Computed values

We ran rev-vdW-DF2 on the reaction Ta(NH2)Cl3* + H* → Ta(NH2)Cl2* + HCl* on N-terminated ε-TaN(10-11) (remark: the saddle is mainly another motion than the bond's breaking; a reactant or product has no intact minimum) and found that its Ta-Cl distance in the transition state (breaking bond) is 3.79 Å, its Cl-H distance in the transition state (forming bond) is 1.36 Å, its magnitude of the transition state's imaginary frequency (rigid slab) is 29 cm-1, its net Bader charge on the adsorbate in the transition state is -0.35 e and its zero-point correction to the forward barrier is -0.01 eV.

When Cl atom transfer from adsorbed TaCl₂ to the Si-terminated TaSi₂(10-12) surface, leaving TaCl* is calculated with rev-vdW-DF2, the Ta-Cl distance in the transition state (breaking bond) is 3.23 Å, the magnitude of the transition state's imaginary frequency (rigid slab) is 27 cm-1, the net Bader charge on the adsorbate in the transition state is -0.12 e and the zero-point correction to the forward barrier is -0.01 eV.

We ran rev-vdW-DF2 on Cl atom transfer from adsorbed TaCl₃ to the Al-terminated Al₃Ta(110) surface, leaving TaCl₂* and found that its Ta-Cl distance in the transition state (breaking bond) is 3.59 Å, its magnitude of the transition state's imaginary frequency (rigid slab) is 70 cm-1, its net Bader charge on the adsorbate in the transition state is -1.58 e and its zero-point correction to the forward barrier is -0.01 eV.